Computed values

We ran GGA-PBEsol on a sheet of Bi2Sb2TeSe5 and found that its mixing energy relative to isostructural BiSbTe3 and BiSbSe3 sheets is 20.60 meV atom⁻¹.
We ran r²SCAN on a freestanding sheet of Bi2Sb2Te3Se3 and found that its mixing energy relative to isostructural BiSbTe3 and BiSbSe3 sheets is 16.61 meV atom⁻¹.